First-principles data

With r²SCAN, we obtain for the Ga/InGaP₂ (001) interface an interface energy of 0.708 J/m².
With r²SCAN+rVV10, we obtain for hexagonal MoTe₂ (0001)/trigonal Pd₃P₂S₈ (0001) a work of separation of 0.117 J/m², a shortest distance across of 3.63 Å and an interface dipole of -0.124 eV.
Calculations on the InGaAs (In fraction 0.875)/GaSb interface, (001) orientation, at the in-plane lattice constant of GaSb with HSE06 with spin–orbit coupling yield an electron barrier from the first layer into the second of 0.879 eV, a hole barrier from the first layer into the second of -0.508 eV, a computed first layer's gap of 0.218 eV and a computed second layer's gap of 0.589 eV.
Calculations on hexagonal Pt₂Si₃ (0001)/tetragonal MgF₂ (110) with r²SCAN+rVV10 yield a shortest distance across of 1.87 Å and an interface dipole of 0.0949 eV.